vdW-DF2 run on CO/ZrN(100), clean surface, molecular adsorbate, areal density 0.73 nm⁻² finished: shortest bond from adsorbate C to surface Zr = 2.28 Å
r2SCAN+rVV10 run on InMe3 adsorbed on fluorinated monoclinic ZrO2(001), with 7.5 bridging F per nm², coverage 0.93 per nm², intact finished: shortest bond from adsorbate C to surface Zr = 2.55 Å, shortest bond from adsorbate In to surface O = 2.24 Å, largest change in In-C bond length on adsorption = 0.168 Å